Q: What does r2SCAN+D3(BJ)-ATM give for Sc substituting for Ti (site 2 of 2) in Sr2Ti3O8 [C2/m] (1 in 6) (remark: doubtful: it includes the strain energy of another functional's geometry)?
A: The substitution energy is 1.84 eV.

Task: estimate the DFT-PBEsol result for Ir replacing Ca (10-fold site) in Ca3SiO [Imma] (substituted fraction x = 1/18) (remark: doubtful).
Answer: substitution energy 3.91 eV

Q: What does HSE06+D3(BJ) give for vanadium replacing Pt in PtSSe [R-3m] (substituted fraction x = 1/8) (remark: doubtful: it includes the strain energy of another functional's geometry)?
A: The substitution energy is -0.88 eV.

Task: estimate the hybrid DFT (HSE06) result for Ga replacing In in InSbSnS [R3m] (substituted fraction x = 1/8) (remark: doubtful: it includes the strain energy of another functional's geometry).
Answer: substitution energy 0.10 eV

Q: What does DFT (r2SCAN) give for Sb replacing Zn in chalcopyrite zinc silicon phosphide (substituted fraction x = 1/10)?
A: The substitution energy is 3.96 eV.

Task: estimate the DFT-PBEsol result for Li substituting for Zn in La2ZnPtO6 [C2/m] (1 in 4).
Answer: substitution energy -0.55 eV

Task: estimate the rev-vdW-DF2 result for Nb substituting for Sc in Sc2MoAl3 [R-3m] (1 in 16) (remark: doubtful: it includes the strain energy of another functional's geometry).
Answer: substitution energy 0.68 eV

Task: estimate the HSE06+D3(BJ) result for O replacing S in 2H-tantalum disulfide (substituted fraction x = 1/16) (remark: doubtful: it includes the strain energy of another functional's geometry).
Answer: substitution energy -1.41 eV

Task: estimate the SevenNet-l3i5 (machine-learned potential) result for Mo substituting for Ti in Heusler TiCo2Al [Fm-3m] (1 in 8).
Answer: substitution energy 1.68 eV

Q: What does DFT-PBEsol give for In substituting for Al in Sc3CoAl3Sn2 [P31m] (1 in 9)?
A: The substitution energy is 0.56 eV.

Q: What does hybrid DFT (HSE06) give for Au replacing Ge in alpha-PbO2-type germania (substituted fraction x = 1/16)?
A: The substitution energy is 7.46 eV.

Q: What does PET-OMAD-S+D3(BJ) (machine-learned potential) give for Sb substituting for Y in tetragonal YNbO4 [I41/a] (1 in 8) (remark: doubtful: the cell's symmetry or starting geometry may have kept it from a lower structure)?
A: The substitution energy is 7.11 eV.